DFT results

[WC] Na₃NiO₂ [P4₂/mnm, No. 136], opposite spins on successive (001) layers (remark: doubtful: it includes the strain energy of another functional's geometry): energy relative to the ferromagnetic start = 7.22 meV per Ni atom
[WC] NiPt [R-3m, No. 166], treated as non-magnetic (remark: doubtful: it includes the strain energy of another functional's geometry): energy relative to the ferromagnetic start = 50.37 meV per Ni atom
[r²SCAN] Ag₂GeNiSe₄ [I-4, No. 82], opposite spins on successive (001) layers (remark: doubtful: it includes the strain energy of another functional's geometry): energy relative to the ferromagnetic start = 5.27 meV per Ni atom
[optB88-vdW] AgNi [Pmma, No. 51], opposite spins on successive (100) layers (remark: doubtful: it includes the strain energy of another functional's geometry): energy relative to the ferromagnetic start = 2.01 meV per Ni atom
[HSE] CdCsF₆NiRb [F-43m, No. 216], opposite spins on successive (111) layers (remark: doubtful: it includes the strain energy of another functional's geometry): energy relative to the ferromagnetic start = -1.40 meV per Ni atom
[TM] Ni₄Pd₂Pt [R3m, No. 160], treated as non-magnetic (remark: doubtful: it includes the strain energy of another functional's geometry): energy relative to the ferromagnetic start = 110.5 meV per Ni atom
[PBEsol+SOC] PtNi3 [I4/mmm], spins alternating (100) planes (remark: doubtful: it includes the strain energy of another functional's geometry): energy relative to the ferromagnetic start = 26.03 meV per Ni atom
[DFT-LDA] NiPt₂Zn [I4/mmm, No. 139], treated as non-magnetic (remark: doubtful: it includes the strain energy of another functional's geometry): energy relative to the ferromagnetic start = -6.44 meV per Ni atom
[WC] Ni₃Pt₅ [Cmmm, No. 65], treated as non-magnetic (remark: doubtful: it includes the strain energy of another functional's geometry): energy relative to the ferromagnetic start = 24.87 meV per Ni atom
[DFT-LDA] Rb3NiO2 [P42/mnm], no spin (remark: doubtful: it includes the strain energy of another functional's geometry): energy relative to the ferromagnetic start = 164.0 meV per Ni atom
[MS1] Ni₇Zn₃ [C2/m, No. 12], opposite spins on successive (010) layers (remark: doubtful: it includes the strain energy of another functional's geometry): energy relative to the ferromagnetic start = 11.69 meV per Ni atom
[HSE] Pd2Ni [I4/mmm], spins alternating (110) planes (remark: doubtful: it includes the strain energy of another functional's geometry): energy relative to the ferromagnetic start = 122.6 meV per Ni atom
[r²SCAN] In₂NiO₄ spinel, opposite spins on successive (001) layers (remark: doubtful): energy relative to the ferromagnetic start = 9.92 meV per Ni atom
[DFT-LDA] In₃NiSc₄ [P4/mmm, No. 123], treated as non-magnetic (remark: doubtful: it includes the strain energy of another functional's geometry): energy relative to the ferromagnetic start = -6.63 meV per Ni atom
[r²SCAN] Ge₂NbNi [P4/nmm, No. 129], opposite spins on successive (001) layers (remark: doubtful: it includes the strain energy of another functional's geometry): energy relative to the ferromagnetic start = -4.91 meV per Ni atom
[LDA (VWN)] Au3Ni4 [C2/m], no spin (remark: doubtful: it includes the strain energy of another functional's geometry): energy relative to the ferromagnetic start = -8.28 meV per Ni atom